Simulation summary

PBE run on Hf2P3I3 (Pm, No. 6) finished: electronic DOS in a window of about ±0.2 eV centered on the Fermi energy = 0.196 states/eV per atom
PBE run on BiSbSeTe2 (Imm2, No. 44) finished: electronic DOS in a window of about ±0.2 eV centered on the Fermi energy = 0.628 states/eV per atom
PBE run on TiCo2Be (Fm-3m, No. 225) (remark: doubtful) finished: electronic DOS in a window of about ±0.2 eV centered on the Fermi energy = 0.162 states/eV per atom
vdW-DF run on ZnRuP2 (R3m, No. 160), same cell size and shape as CdRuP2 finished: electronic DOS in a window of about ±0.2 eV centered on the Fermi energy = 0.838 states/eV per atom, mean Fermi velocity ⟨v_F⟩ = 3.134 10⁵ m/s
PW91 run on CoPd (Pm-3m, No. 221) finished: electronic DOS in a window of about ±0.2 eV centered on the Fermi energy = 1.630 states/eV per atom, mean Fermi velocity ⟨v_F⟩ = 2.398 10⁵ m/s, spin polarization around the Fermi energy = -88.02 %, largest single-site spin moment (m_max) = 2.006 μB [observed: CoPd (phase not stated): ordered moment = 1.97 μB (for Co, neutron diffraction)]
r²SCAN run on Pb2NbZrO6 (P4/mmm, No. 123) finished: electronic DOS in a window of about ±0.2 eV centered on the Fermi energy = 0.447 states/eV per atom
LDA run on AgInS2 (R-3m, No. 166) (remark: doubtful) finished: electronic DOS in a window of about ±0.2 eV centered on the Fermi energy = 0.199 states/eV per atom, mean Fermi velocity ⟨v_F⟩ = 3.836 10⁵ m/s
PBEsol run on LaGeGa (I-4m2, No. 119) finished: electronic DOS in a window of about ±0.2 eV centered on the Fermi energy = 0.378 states/eV per atom
r²SCAN run on AlCu (Pm-3m, No. 221) finished: electronic DOS in a window of about ±0.2 eV centered on the Fermi energy = 0.290 states/eV per atom
LDA run on purple plague (AuAl2) (Fm-3m, No. 225) finished: electronic DOS in a window of about ±0.2 eV centered on the Fermi energy = 0.308 states/eV per atom, mean Fermi velocity ⟨v_F⟩ = 10.84 10⁵ m/s
PBEsol run on HfTa2Nb2N5 (R3m) (remark: doubtful) finished: electronic DOS in a window of about ±0.2 eV centered on the Fermi energy = 0.447 states/eV per atom
PBE+D2 run on Ti2Ag (I4/mmm, No. 139), at p = 1.5 GPa finished: electronic DOS in a window of about ±0.2 eV centered on the Fermi energy = 0.719 states/eV per atom, mean Fermi velocity ⟨v_F⟩ = 3.280 10⁵ m/s
SCAN run on Cr2HfZrN4 (Cmmm, No. 65), -4.5% (001) biaxial strain finished: electronic DOS in a window of about ±0.2 eV centered on the Fermi energy = 0.298 states/eV per atom, spin polarization around the Fermi energy = -0.71 %, largest single-site spin moment (m_max) = 2.609 μB
r²SCAN+D3(BJ) run on GaB3N2Sb2 (Cm, No. 8) (remark: doubtful) finished: electronic DOS in a window of about ±0.2 eV centered on the Fermi energy = 0.089 states/eV per atom
r²SCAN run on AlP (R-3m) finished: electronic DOS in a window of about ±0.2 eV centered on the Fermi energy = 0.411 states/eV per atom, mean Fermi velocity ⟨v_F⟩ = 14.86 10⁵ m/s
LDA run on IrPtS2Te2 (Cm) finished: electronic DOS in a window of about ±0.2 eV centered on the Fermi energy = 0.279 states/eV per atom